Simulation summary

At the PBEsol on HSE06 geometries level, the (F(O) + Sr(Hf)) complex in monoclinic hafnium(IV) oxide (space group P2_1/c) (charge 0, spin 1/2, on the O site with 3 Hf at a mean 2.08 Å, about C1 symmetry, nucleus: Hf with 7 O at 2.04 to 2.23 Å, 3.08 Å from the atom with the most spin) (remark: this charge is never the stable one) shows a net spin on the atom (in its Voronoi cell) of -0.003 electrons.
According to r2SCAN on HSE06 geometries, the (As(Si) + F(C)) complex in 4H-carborundum (4H polytype, charge +1, spin 1/2, on the hexagonal site of Si and the quasi-cubic site of C, about C1 symmetry, nucleus: Si with 3 C at 1.86 to 1.88 Å, with the most spin) has a net spin on the atom (in its Voronoi cell) of 0.441 electrons.